Calculated properties

Crystal & Case & Method & Remark & Result \\
\hline
aqueous-phase oxidation of the silicon–germanium bond in SiH₂(OH)-GeH₃ (a model cluster for SiGe) using H₂O₂ as the oxidant along with HCl & microsolvated by 3 additional waters, 1 M etchant with its components preassociated, oxidation via a stepwise route & ωB97M-V/SMD//B3LYP-D4 & this method missed its lab check; the change with temperature is unreliable; ωB97M-V's barriers for Ge and SiGe are far above those from measured etch rates & Gibbs energy barrier at 80 °C (largest rise from the reactants or any minimum reached first) 95.6 kJ/mol; log10 of the Eyring rate per bond in s⁻¹ (80 °C, 1 mol/L of preassociated etchant) -1.3 \\
Si–N bond cleavage by F⁻ in the silicon nitride cluster model Si(OH)₃-NHSiH₃ in aqueous solution & associative pathway, 4 additional explicit waters, etchant concentration 1 mol/L & ωB97M-V/SMD//B3LYP-D4 & this method missed its lab check; the change with temperature is unreliable; ωB97M-V's Si-N barriers are far below those from measured etch rates & Gibbs energy barrier at 80 °C (largest rise from the reactants or any minimum reached first) 71.7 kJ/mol; log10 of the Eyring rate per bond in s⁻¹ (80 °C, 1 mol/L of etchant) 2.3 \\
the aqueous cleavage of the Si-C bond of Si(OH)3-CH3 (a cluster model of a low-k organosilicate) by water & 2 further explicit waters, in pure water, direct path with no adduct & ωB97M-V/SMD//B3LYP-D4 & this method missed its lab check; the change with temperature is unreliable & Gibbs energy barrier at 80 °C (largest rise from the reactants or any minimum reached first) 227.3 kJ/mol; log10 of the Eyring rate per bond in s⁻¹ (80 °C, in pure water) -20.8; Gibbs energy barrier at 160 °C (largest rise from the reactants or any minimum reached first) 243.4 kJ/mol; log10 of the Eyring rate per bond in s⁻¹ (160 °C, in pure water) -16.4 \\
NH₃-promoted aqueous Ge-Ge hydrolysis in germanium modeled as the Ge(GeH₃)₃-GeH₃ cluster & 3 more waters included explicitly, 1 mol dm⁻³ etchant, proceeds directly with no adduct & ωB97M-V/SMD//B3LYP-D4 & this method missed its lab check; the change with temperature is unreliable; ωB97M-V's barriers for Ge and SiGe are far above those from measured etch rates & Gibbs energy barrier at 80 °C (largest rise from the reactants or any minimum reached first) 163.3 kJ/mol; log10 of the Eyring rate per bond in s⁻¹ (80 °C, 1 mol/L of etchant) -11.3 \\
Ge(GeH₃)₃-GeH₃ + ClO⁻ reaction (aqueous Ge-Ge oxidation, cluster model of Ge) & 3 additional explicit water molecules, 1 M etchant, single-step oxidation & ωB97M-V/SMD//B3LYP-D4 & this method missed its lab check; the change with temperature is unreliable; only the oxidant's O transfer was searched, and its Cl transfer may be much faster; ωB97M-V's barriers for Ge and SiGe are far above those from measured etch rates & Gibbs energy barrier at 80 °C (largest rise from the reactants or any minimum reached first) 122.4 kJ/mol; log10 of the Eyring rate per bond in s⁻¹ (80 °C, 1 mol/L of etchant) -5.2 \\
wet-chemical oxidation of the Si-H bond of SiH₃-H by H₂O₂ with added HCl in aqueous solution & +3 explicit H2O, [preassociated etchant] = 1 M, one-step oxidation & ωB97M-V/SMD//B3LYP-D4 & this method missed its lab check; the change with temperature is unreliable & Gibbs energy barrier at 80 °C (largest rise from the reactants or any minimum reached first) 155.8 kJ/mol; log10 of the Eyring rate per bond in s⁻¹ (80 °C, 1 mol/L of preassociated etchant) -10.2 \\
H₂F₃⁻-induced splitting of the Si–N bond of the water-solvated silicon nitride cluster Si(NHSiH₃)(OH)₂-NHSiH₃ & associative pathway, 3 additional explicit waters, etchant concentration 1 mol/L & ωB97M-V/SMD//B3LYP-D4 & this method missed its lab check; the change with temperature is unreliable; ωB97M-V's Si-N barriers are far below those from measured etch rates & Gibbs energy barrier at 80 °C (largest rise from the reactants or any minimum reached first) 62.2 kJ/mol; log10 of the Eyring rate per bond in s⁻¹ (80 °C, 1 mol/L of etchant) 3.7 \\
H₂O₂-mediated oxidation of the silicon model compound SiH(SiH₃)₂–H at the Si–H bond in aqueous solution & stepwise oxidative pathway, 1 M etchant, 2 added explicit waters & ωB97M-V/SMD//B3LYP-D4 & this method missed its lab check; the change with temperature is unreliable & Gibbs energy barrier at 80 °C (largest rise from the reactants or any minimum reached first) 150.8 kJ/mol; log10 of the Eyring rate per bond in s⁻¹ (80 °C, 1 mol/L of etchant) -9.4 \\
aqueous etch step in which HF and H₃O⁺ together break the Si-O bond of the Ga-silicate cluster SiF₃-OGa(OH)₂(H₂O) & associative reaction path, 1 M etchant as a preformed complex, 3 added explicit waters & ωB97M-V/SMD//B3LYP-D4 & this method missed its lab check; the change with temperature is unreliable; the metal has fewer neighbors than in many solids, so may react far more easily than its film; the metal may hold too few waters; forms with a further bridge, which can be much lower, were left out & Gibbs energy barrier at 80 °C (largest rise from the reactants or any minimum reached first) 39.6 kJ/mol; log10 of the Eyring rate per bond in s⁻¹ (80 °C, 1 mol/L of preassociated etchant) 7.0 \\
aqueous cleavage of the Ge-Ge bond of GeH3-GeH3 (a cluster model of germanium) by water (helped by NH3) & 3 more waters included explicitly, 1 mol dm⁻³ etchant, proceeds directly with no adduct & ωB97M-V/SMD//B3LYP-D4 & this method missed its lab check; the change with temperature is unreliable; ωB97M-V's barriers for Ge and SiGe are far above those from measured etch rates & Gibbs energy barrier at 80 °C (largest rise from the reactants or any minimum reached first) 149.2 kJ/mol; log10 of the Eyring rate per bond in s⁻¹ (80 °C, 1 mol/L of etchant) -9.2 \\
Hf-N scission by H₃PO₄ at an oxidized Hf nitride surface (aqueous, cluster model Hf(OH)₃-NHHf(OH)₃) & 3 additional explicit water molecules, 1 M etchant, pathway in which the metal first binds the incoming group & ωB97M-V/SMD//B3LYP-D4 & this method missed its lab check; the change with temperature is unreliable; another path, with a much lower barrier, may be taken instead; rough, as its top isn't a saddle; the metal has fewer neighbors than in many solids, so may react far more easily than its film; the metal may hold too few waters; ωB97M-V's barriers on metals are below measured ones; forms with a further bridge, which can be much lower, were left out & Gibbs energy barrier at 80 °C (largest rise from the reactants or any minimum reached first) 60.8 kJ/mol; log10 of the Eyring rate per bond in s⁻¹ (80 °C, 1 mol/L of etchant) 3.9; Gibbs energy barrier at 160 °C (largest rise from the reactants or any minimum reached first) 59.2 kJ/mol; log10 of the Eyring rate per bond in s⁻¹ (160 °C, 1 mol/L of etchant) 5.8 \\
HF₂⁻-mediated scission of the Si-Si σ bond in SiF₃-SiH₂CH₃ in water (cluster model of carbon-doped silicon) & associative pathway, 3 additional explicit waters, etchant concentration 1 mol/L & ωB97M-V/SMD//B3LYP-D4 & this method missed its lab check; the change with temperature is unreliable & Gibbs energy barrier at 80 °C (largest rise from the reactants or any minimum reached first) 88.6 kJ/mol; log10 of the Eyring rate per bond in s⁻¹ (80 °C, 1 mol/L of etchant) -0.2 \\
oxidative attack of H₂O₂ together with NH₃ on the Si–Si bond of the silicon model cluster SiH(SiH₃)F-SiH₃ in water & microsolvated by 3 additional waters, 1 M etchant with its components preassociated, oxidation via a stepwise route & ωB97M-V/SMD//B3LYP-D4 & this method missed its lab check; the change with temperature is unreliable & Gibbs energy barrier at 80 °C (largest rise from the reactants or any minimum reached first) 45.7 kJ/mol; log10 of the Eyring rate per bond in s⁻¹ (80 °C, 1 mol/L of preassociated etchant) 6.1 \\
silicon nitride wet-etch step in which water, aided by H₃PO₄, cleaves the Si-N bond of the model cluster Si(NH₂)₂F-NHSiH₃ in aqueous solution & associative pathway, 3 additional explicit waters, etchant concentration 1 mol/L & ωB97M-V/SMD//B3LYP-D4 & this method missed its lab check; the change with temperature is unreliable; probably overstates the barrier, as another protonated group would leave first; another of the molecules may react from a side branch more easily; ωB97M-V's Si-N barriers are far below those from measured etch rates & Gibbs energy barrier at 80 °C (largest rise from the reactants or any minimum reached first) 58.3 kJ/mol; log10 of the Eyring rate per bond in s⁻¹ (80 °C, 1 mol/L of etchant) 4.2; Gibbs energy barrier at 160 °C (largest rise from the reactants or any minimum reached first) 58.7 kJ/mol; log10 of the Eyring rate per bond in s⁻¹ (160 °C, 1 mol/L of etchant) 5.9 \\
F⁻ attack on a Si(OH)₃-N(CH₃)SiH₃ cluster representing SiCN with Si–N bond rupture in aqueous medium & associative pathway, 3 additional explicit waters, etchant concentration 1 mol/L & ωB97M-V/SMD//B3LYP-D4 & this method missed its lab check; the change with temperature is unreliable; ωB97M-V's Si-N barriers are far below those from measured etch rates & Gibbs energy barrier at 80 °C (largest rise from the reactants or any minimum reached first) 74.7 kJ/mol; log10 of the Eyring rate per bond in s⁻¹ (80 °C, 1 mol/L of etchant) 1.8 \\
aqueous Al–Sb oxidation reaction between H₂O₂ and the AlCl₂(H₂O)–SbH₂ molecular cluster model of AlSb & stepwise oxidative pathway, 1 M etchant, 3 added explicit waters & ωB97M-V/SMD//B3LYP-D4 & this method missed its lab check; the change with temperature is unreliable; the metal has fewer neighbors than in many solids, so may react far more easily than its film; the metal may hold too few waters; ωB97M-V's barriers on metals are below measured ones & Gibbs energy barrier at 80 °C (largest rise from the reactants or any minimum reached first) 55.1 kJ/mol; log10 of the Eyring rate per bond in s⁻¹ (80 °C, 1 mol/L of etchant) 4.7 \\
wet HF etch of the Si-O bond in Si(OH)₃-OSi(CH₃)₃, a cluster representing a silylated oxide or low-k film & associative pathway, 3 additional explicit waters, etchant concentration 1 mol/L & ωB97M-V/SMD//B3LYP-D4 & this method missed its lab check; the change with temperature is unreliable & Gibbs energy barrier at 80 °C (largest rise from the reactants or any minimum reached first) 74.4 kJ/mol; log10 of the Eyring rate per bond in s⁻¹ (80 °C, 1 mol/L of etchant) 1.9 \\
aqueous cleavage of the Si-O bond in SiH₃-OH by H2O with help from H₃PO₄ & associative pathway, 3 additional explicit waters, etchant concentration 1 mol/L & ωB97M-V/SMD//B3LYP-D4 & this method missed its lab check; the change with temperature is unreliable & Gibbs energy barrier at 80 °C (largest rise from the reactants or any minimum reached first) 65.9 kJ/mol; log10 of the Eyring rate per bond in s⁻¹ (80 °C, 1 mol/L of etchant) 3.1; Gibbs energy barrier at 160 °C (largest rise from the reactants or any minimum reached first) 78.5 kJ/mol; log10 of the Eyring rate per bond in s⁻¹ (160 °C, 1 mol/L of etchant) 3.5 \\
W-O bond breaking by H2O in the water-solvated WO₂(OH)-OWO₂OH cluster model of WO₃ & hydrolysis, 1 extra explicit water, pure water & ωB97M-V/SMD//B3LYP-D4 & this method missed its lab check; the change with temperature is unreliable; the metal has fewer neighbors than in many solids, so may react far more easily than its film; the metal may hold too few waters; ωB97M-V's barriers on metals are below measured ones; forms with a further bridge, which can be much lower, were left out & Gibbs energy barrier at 80 °C (largest rise from the reactants or any minimum reached first) 35.4 kJ/mol; log10 of the Eyring rate per bond in s⁻¹ (80 °C, in pure water) 7.6; Gibbs energy barrier at 160 °C (largest rise from the reactants or any minimum reached first) 37.5 kJ/mol; log10 of the Eyring rate per bond in s⁻¹ (160 °C, in pure water) 8.4 \\
H₃PO₄-mediated Si–N bond cleavage in the Si(OH)₃-NHSiH₃ cluster model of SiN_x in water & 1 extra explicit H2O, 1 M etchant, associative mechanism & ωB97M-V/SMD//B3LYP-D4 & this method missed its lab check; the change with temperature is unreliable; ωB97M-V's Si-N barriers are far below those from measured etch rates & Gibbs energy barrier at 80 °C (largest rise from the reactants or any minimum reached first) 45.4 kJ/mol; log10 of the Eyring rate per bond in s⁻¹ (80 °C, 1 mol/L of etchant) 6.2; Gibbs energy barrier at 160 °C (largest rise from the reactants or any minimum reached first) 61.7 kJ/mol; log10 of the Eyring rate per bond in s⁻¹ (160 °C, 1 mol/L of etchant) 5.5 \\
hydrolytic cleavage of the Si-O linkage of Si(CH₂CH₂CF₃)(OH)₂-OSiH₃ in neutral water (cluster model, low-k film or silane monolayer) & in neat water with 3 additional explicit waters, associative route & ωB97M-V/SMD//B3LYP-D4 & this method missed its lab check; the change with temperature is unreliable & Gibbs energy barrier at 80 °C (largest rise from the reactants or any minimum reached first) 115.4 kJ/mol; log10 of the Eyring rate per bond in s⁻¹ (80 °C, in pure water) -4.2; Gibbs energy barrier at 160 °C (largest rise from the reactants or any minimum reached first) 132.3 kJ/mol; log10 of the Eyring rate per bond in s⁻¹ (160 °C, in pure water) -3.0 \\
the aqueous cleavage of the Si-O bond of SiH(GeH3)2-OH (a cluster model of SiGe) by F⁻ & 3 further explicit waters, etchant at 1 mol/L, associative path & ωB97M-V/SMD//B3LYP-D4 & this method missed its lab check; the change with temperature is unreliable; rough, as its top isn't a saddle & Gibbs energy barrier at 80 °C (largest rise from the reactants or any minimum reached first) 99.5 kJ/mol; log10 of the Eyring rate per bond in s⁻¹ (80 °C, 1 mol/L of etchant) -1.9 \\
aqueous cleavage of the Si-As bond of SiH2(OH)-AsH2 (a cluster model of arsenic-doped silicon) by acid hydrolysis with H3O⁺ & associative pathway, 3 additional explicit waters, etchant concentration 1 mol/L & ωB97M-V/SMD//B3LYP-D4 & this method missed its lab check; the change with temperature is unreliable; probably too high, as the hydronium must stay beside the bond & Gibbs energy barrier at 80 °C (largest rise from the reactants or any minimum reached first) 98.7 kJ/mol; log10 of the Eyring rate per bond in s⁻¹ (80 °C, 1 mol/L of etchant) -1.7; Gibbs energy barrier at 160 °C (largest rise from the reactants or any minimum reached first) 114.2 kJ/mol; log10 of the Eyring rate per bond in s⁻¹ (160 °C, 1 mol/L of etchant) -0.8 \\
Si(OH)₃-SiH₂F + CH3CO3H reaction (aqueous Si-Si oxidation, cluster model of Si) & stepwise oxidative pathway, 1 M etchant, 3 added explicit waters & ωB97M-V/SMD//B3LYP-D4 & this method missed its lab check; the change with temperature is unreliable; a lower path may exist & Gibbs energy barrier at 80 °C (largest rise from the reactants or any minimum reached first) 70.7 kJ/mol; log10 of the Eyring rate per bond in s⁻¹ (80 °C, 1 mol/L of etchant) 2.4 \\